(110) chalcopyrite MgSnAs2 surface (I-42d, #122), 8.6 Å film
functional: PBEsol
electron affinity χ: 4.4 eV

(001) alpha-PbO2-type SnO2 surface (Pbcn, #60), 7.9 Å film
functional: LDA
electron affinity χ: 6.9 eV
measured: SnO2 (P42/mnm): electron affinity = 4.9 eV